Computed values

Q: What does CHGNet 0.3.0+D3(BJ) (machine-learned potential) give for antifluorite dilithium sulfide ((001) in-plane biaxial strain of +1%)?
A: The total energy per atom referenced to zero strain is 0.518 meV/atom and the ⟨σ$_∥$⟩ (tension positive) is 0.616 GPa.

Task: estimate the DFT-PBE result for SiIn (space group Fm-3m).
Answer: cell volume per atom 22.4 Å³ per atom

Q: What does LAK give for TiHfPbEuO$_6$ (space group F-43m)?
A: The max. atomic spin moment m$_s$ is 6.445 μ_B.

Q: What does DFT-r2SCAN give for Pb$_3$Ca (space group Pm-3m)?
A: The lowest zone-centre optic mode frequency (negative when imaginary) is 10.92 cm^-1.

Q: What does GW (G₀W₀@PBE) give for zirconium(IV) silicate (space group I-4m2)?
A: The calculated band gap is 5.40 eV.
As measured, ZrSiO4 (amorphous) has a band gap of 6.0 eV.

Q: What does PBE+U give for Ti$_2$PbSrO$_6$ (space group Imm2) (+3% axial strain along [001] at fixed cross-section)?
A: The electron effective mass m* is 0.99 mₑ.

Task: estimate the r2SCAN+rVV10 result for SnGeCO (space group P3m1).
Answer: cell volume per atom 15.2 Å³ per atom

Task: estimate the DFT-PBEsol result for Sn2S3Se (space group Ima2).
Answer: cell volume per atom 23.9 Å³ per atom

Task: estimate the DFT-PBE result for VMoN2 (space group P4/mmm).
Answer: total magnetic moment per atom 0.10 Bohr magnetons per atom

Q: What does DFT-PBE give for B$_2$NP (space group P3m1) ((11-20) in-plane biaxial strain of -1%)?
A: The lowest zone-centre optic mode frequency (negative when imaginary) is 269.3 cm^-1.

Q: What does DFT-PBEsol give for body-centered tetragonal elemental tin (space group I4/mmm)?
A: The calculated band gap is 0.00 eV.
In the lab, Sn (α) shows a band gap of 0.0 eV (0 K, direct).

Task: estimate the WC result for SnSeTe (space group P-3m1).
Answer: density of states within about 0.2 eV of the Fermi energy 0.468 states/eV per atom

Q: What does DFT-r2SCAN give for RuSi (space group Fm-3m)?
A: The cell volume per atom is 14.3 Å³ per atom.

Q: What does MACE-MPA-0 (machine-learned potential) give for Zn$_5$MgS$_5$Te (space group P3m1)?
A: The Hill shear modulus is 19.64 GPa, the Young's modulus (Voigt–Reuss–Hill average) is 52.82 GPa, the C$_{11}$ is 84.94 GPa, the C$_{12}$ is 41.07 GPa, the C$_{13}$ is 36.12 GPa and the C$_{33}$ is 117.9 GPa.

Task: estimate the DFT-PBEsol result for Fe$_4$Zr$_3$Sb$_2$ (space group P-62m) (pressurized to 4.5 GPa).
Answer: density of states within about 0.2 eV of the Fermi energy 0.799 states/eV per atom

Q: What does DFT-PBEsol give for rhombohedral elemental antimony (pressurized to 8 GPa)?
A: The average band velocity magnitude at E$_F$ is 6.901 10⁵ m/s.